| compound | system | functional | remark | core-level Hf 4f7/2 binding-energy shift (relative to the substrate's own line) [eV] |
|---|---|---|---|---|
| bare, unpassivated (001) surface of the monoclinic polymorph of HfO2 | surface Hf atom (bonded to 4 O, and to F of the adsorbate; 0.8 Å below the adsorbate-free surface's top heavy atom) beside reacted HF (split into F (on Hf) and H (on O)), coverage 0.95 per nm² | PBEsol ΔSCF on r2SCAN+rVV10 geometries | its lab check passed, but had no case like this; the surface is metastable, as it has a lower form; other products may be lower; less sure for a transition metal in a compound | 0.03 |